{"compound": "Al3ZnPt4", "space_group": "I4/mmm, No. 139", "system": "(1 0 0) slab, 8.0 Å thin film", "method": "r2SCAN+SOC", "remark": "doubtful", "DOS near E_F (about ±0.2 eV) [states/eV per atom]": 0.256}
{"compound": "NbCu2", "space_group": "P6/mmm", "system": "(11-20) surface, 6.4 Å film", "method": "mBEEF", "DOS near E_F (about ±0.2 eV) [states/eV per atom]": 0.786}
{"compound": "Rh2RuZr3", "space_group": "P-3m1, No. 164", "system": "(10-10) slab, 11.9 Å thin film", "method": "HSE", "DOS near E_F (about ±0.2 eV) [states/eV per atom]": 0.609}
{"compound": "Y4Ga2N", "space_group": "I4/mmm", "system": "(001) surface, 22.3 Å film", "method": "vdW-DF3-opt2", "DOS near E_F (about ±0.2 eV) [states/eV per atom]": 0.511}